Calculated properties

Crystal, Symmetry, System, Functional, Remark, Result
wurtzite-stannite Cu₂CdSiSe₄, -, -, r²SCAN, -, electron Frohlich coupling 0.245; electron polaron binding 5.9 meV; electron polaron mass 0.12 m_e; hole Frohlich coupling 0.569; hole polaron binding 14 meV; mean longitudinal polar phonon 24 meV
tellurite (TeO₂), -, conduction-band electrons, r2SCAN+SOC, -, Seebeck coefficient at 900 K (doping 1e+18 per cm³) -709 μV/K; Seebeck coefficient at 900 K (doping 1e+19 per cm³) -511 μV/K; Seebeck coefficient at 900 K (doping 1e+20 per cm³) -315 μV/K; Seebeck coefficient at 900 K (doping 1e+21 per cm³) -139 μV/K
Li1 Mn1 Sb1, "P4/nmm, tetragonal", T = 300 K, r²SCAN, -, cubic forces at classical thermal displacements percent of harmonic 25; four phonon percent of heat carrying phonons scattering 11; tunnelling percent of conductivity 1
chalcopyrite BeSiAs₂, -, -, r2SCAN+SOC, -, undoped Seebeck coefficient with scattering by density of states (600 K) 215 μV/K; undoped Seebeck coefficient with scattering by density of states (900 K) 115 μV/K
ordered Zr₀.₂₅Ti₀.₇₅N, "Pm3̄m, cubic", -, r²SCAN, -, strongest Raman line efficiency 0 ×10⁻⁹ per cm per sr; total Raman efficiency 0 ×10⁻⁹ per cm per sr
tetradymite-type Sb₂Te₂Se, "R3̄m, rhombohedral", T = 300 K, r2SCAN+rVV10, -, median free path (heat carriers) 21 nm; median speed (heat carriers) 1.5 km/s; median lifetime (heat carriers) 13 ps
Ga2 S3, "Cm, monoclinic", conduction-band electrons, r2SCAN+SOC, -, highest power factor over relaxation time (300 K) 7.9 ×10¹⁰ W/(m K² s); highest power factor over relaxation time (600 K) 24 ×10¹⁰ W/(m K² s); highest power factor over relaxation time (900 K) 42 ×10¹⁰ W/(m K² s)
Ga2 Ge1 Se1, "I4̄2d, tetragonal", -, r²SCAN, -, vibrational free energy (50 K) 30 meV/atom; vibrational free energy (100 K) 25 meV/atom; vibrational free energy (200 K) 5 meV/atom; vibrational free energy (298 K) -26 meV/atom; vibrational free energy (600 K) -165 meV/atom; vibrational free energy (1000 K) -409 meV/atom
C₁₀H₁₀LiNO₃, "C2, monoclinic", -, r2SCAN+rVV10 and r2SCAN, signs depend on the cell's orientation, piezoelectric stress coefficient (e14) -0.01 C/m²; piezoelectric stress coefficient (e16) -0.03 C/m²; piezoelectric stress coefficient (e21) 0.01 C/m²; piezoelectric stress coefficient (e22) 0.14 C/m²; piezoelectric stress coefficient (e23) 0.02 C/m²; piezoelectric stress coefficient (e25) -0.08 C/m²
Gd2 S2 Te1, "P3̄m1, trigonal", -, r2SCAN+rVV10, without LO-TO splitting, top optical phonon 279 cm-1
tetragonal inverse spinel Mg₂SnO₄, -, "O 1s core level, reference: IrO2, in space group 136", r²SCAN, -, binding energy from the valence band top 528.00 eV; binding energy shift -2.00 eV; initial state part of the shift -4.07 eV; screening part of the shift 2.08 eV
Br9 Cs5 Nb2 S4, "Immm, orthorhombic", -, r2SCAN+rVV10, -, mean phonon frequency (Cs) 57 cm-1; mean phonon frequency (Nb) 217 cm-1; mean phonon frequency (S) 281 cm-1; mean phonon frequency (Br) 99 cm-1
Ag1 O8 S2 V1, "R3̄, rhombohedral", -, r2SCAN+U and HSE06, -, highest polar longitudinal frequency 1267 cm-1
ordered GeSe₀.₈₇₅S₀.₁₂₅, "P1̄, triclinic", conduction-band electrons, r2SCAN+SOC, "The undoped crystal's own electrons and holes change the coefficient by 10 μV/K or more up to 10¹⁸ per cm³ at 900 K, and the second set's often at heavier doping and lower temperature too. Those values hang on the gap, and on giving electrons and holes the same relaxation time. r2SCAN usually makes a gap too narrow. HSE06 gives these bands a gap of 1.39 eV", Seebeck coefficient at 300 K (doping 1e+18 per cm³) -459 μV/K; Seebeck coefficient at 300 K (doping 1e+19 per cm³) -271 μV/K; Seebeck coefficient at 300 K (doping 1e+20 per cm³) -144 μV/K; Seebeck coefficient at 300 K (doping 1e+21 per cm³) -29 μV/K
Cu2CoSiS4, I-42m, -, r2SCAN and PBEsol+U, -, static permittivity 12.1
Ag1 O6 P2, "Cmcm, orthorhombic", -, r²SCAN, -, mean phonon frequency (Ag) 140 cm-1; mean phonon frequency (P) 619 cm-1; mean phonon frequency (O) 520 cm-1
Lu4 O12 Zr3, "P1̄, triclinic", T = 600 K, r²SCAN, -, lattice thermal conductivity (a) 2.5 W/(m K); lattice thermal conductivity (b) 3.0 W/(m K); lattice thermal conductivity (c) 2.5 W/(m K)
Ag1 Ba1 P1, "P6₃/mmc, hexagonal", hole transport, r2SCAN+SOC, "The undoped crystal's own electrons and holes change the coefficient by 10 μV/K or more up to 10¹⁸ per cm³ at 600 K and up to 10¹⁹ at 900 K, and the second set's often at heavier doping and lower temperature too. Those values hang on the gap, and on giving electrons and holes the same relaxation time. r2SCAN usually makes a gap too narrow. HSE06 gives these bands a gap of 0.74 eV", Seebeck coefficient at 300 K (doping 1e+18 per cm³) 382 μV/K; Seebeck coefficient at 300 K (doping 1e+19 per cm³) 200 μV/K; Seebeck coefficient at 300 K (doping 1e+20 per cm³) 65 μV/K
Ba3 O9 Sr1 Ta2, "P6₃/mmc, hexagonal", -, r²SCAN, has imaginary modes; without LO-TO splitting, top optical phonon 851 cm-1
Ga2 S2 Se2 Sr1, "Cccm, orthorhombic", conduction-band electrons, r2SCAN+SOC, -, Seebeck coefficient at 600 K (doping 1e+18 per cm³) -494 μV/K; Seebeck coefficient at 600 K (doping 1e+19 per cm³) -300 μV/K; Seebeck coefficient at 600 K (doping 1e+20 per cm³) -145 μV/K; Seebeck coefficient at 600 K (doping 1e+21 per cm³) -59 μV/K
Sb1 Se1 Te1, "C2/m, monoclinic", conduction-band electrons, HSE06+SOC, -, Seebeck coefficient at 300 K (doping 1e+18 per cm³) -341 μV/K; Seebeck coefficient at 300 K (doping 1e+19 per cm³) -170 μV/K; Seebeck coefficient at 300 K (doping 1e+20 per cm³) -62 μV/K; Seebeck coefficient at 300 K (doping 1e+21 per cm³) -33 μV/K
Na3YBr6, P21/c, -, r2SCAN+rVV10, -, "rms displacement at 298 K (Na, a) 0.198 Å; rms displacement at 298 K (Na, b) 0.166 Å; rms displacement at 298 K (Na, c) 0.233 Å; rms displacement at 298 K (Y, a) 0.136 Å; rms displacement at 298 K (Y, b) 0.125 Å; rms displacement at 298 K (Y, c) 0.136 Å"
Ag1 Bi1 O6 Sr2, "P2₁/c, monoclinic", T = 600 K, r²SCAN, -, frequency below which heat is carried in 100 nm grains (50%) 52 cm-1; frequency below which heat is carried in 100 nm grains (90%) 165 cm-1
CaB2C6, Fmm2, at 600 K, r²SCAN, -, frequency below which heat is carried in 100 nm grains (50%) 597 cm-1; frequency below which heat is carried in 100 nm grains (90%) 984 cm-1